Calculated properties

MACE-MPA-0 (machine-learned potential) gives Vac_Y^{×} (3-fold site) in Y3Se2 (space group R-3m, #166) (yttrium-rich, 35 atoms/cell) a formation energy of 1.8 eV. r2SCAN predicts that a neutral Rb vacancy in RbMg4P2As (space group P4/mmm) (32-atom cell, from the pure elements) has a formation energy of 3.3 eV. LDA predicts that a neutral B vacancy (site 2 of 2) in GaB4P5 (space group Imm2) (30-atom cell, from the pure elements) (remark: doubtful: it includes the strain energy of another functional's geometry) has a formation energy of 3.5 eV. r2SCAN predicts that a neutral As vacancy (site 4 of 8) in In3Ga3Al2As8 (space group R3m) (64-atom cell, from the pure elements) (remark: doubtful) has a formation energy of 2.5 eV. MACE-MPA-0 (machine-learned potential) gives Hf_i^{×} in AlHf3CN (space group P-3m1, #164) (48-atom cell, μ_i = μ_i(pure element)) a formation energy of 1.7 eV. r2SCAN predicts that Ti_Pt^{×} in Al2NiPtTi2 (space group P-6m2, #187) (36-atom cell, μ_i = μ_i(pure element)) (remark: doubtful) has a formation energy of 2.2 eV. WC predicts that Pb_i^{×} in TiHfPb2O6 (space group Cm, #8) (30-atom cell, μ_i = μ_i(pure element)) (remark: doubtful: it includes the strain energy of another functional's geometry) has a formation energy of 6.1 eV. r2SCAN predicts that H_i^{×} in ZnNi2Y3 (space group P4/mmm, #123) (24-atom cell, μ_i = μ_i(pure element)) has a formation energy of -0.5 eV. LDA predicts that Vac_Se^{×} (next to 3 Cd and 1 Mg) in Cd2Mg2Se3Te (space group Cm, #8) (32-atom cell, μ_i = μ_i(pure element)) (remark: doubtful: it includes the strain energy of another functional's geometry) has a formation energy of 3.1 eV. LDA predicts that Vac_Te^{×} (7-fold site) in PtNa2Te2 (space group Cmc21, #36) (30-atom cell, μ_i = μ_i(pure element)) (remark: doubtful: it includes the strain energy of another functional's geometry) has a formation energy of 2.6 eV. PET-OMAD-S (machine-learned potential) gives Y_Rh^{×} in AuRh3Y2 (space group R-3m, #166) (24-atom cell, μ_i = μ_i(pure element)) a formation energy of 1.2 eV. r2SCAN gives Vac_N^{×} (site 3 of 6) in CrTi3Zr2N6 (space group Amm2, #38) (24-atom cell, μ_i = μ_i(pure element)) (remark: doubtful: it includes the strain energy of another functional's geometry) a formation energy of 3.4 eV. LDA gives a neutral Si vacancy (8-fold site) in Zr5Si4 (space group P63/mcm) (36-atom cell, Si-rich) (remark: doubtful: it includes the strain energy of another functional's geometry) a formation energy of 1.6 eV. r2SCAN+D3(BJ) predicts that Vac_Pt^{×} (site 2 of 3) in PdPt5Se12 (space group C2/m, #12) (36-atom cell, μ_i = μ_i(pure element)) has a formation energy of 3.2 eV. PBEsol gives a neutral F interstitial in PdZnF4 (space group I-4) (24-atom cell, from the pure elements) a formation energy of -1.2 eV. MS0 predicts that Vac_B^{×} (site 1 of 3) in CrB2 (space group P63/mmc, #194) (boron-rich, 48 atoms/cell) (remark: doubtful: it includes the strain energy of another functional's geometry) has a formation energy of 1.5 eV.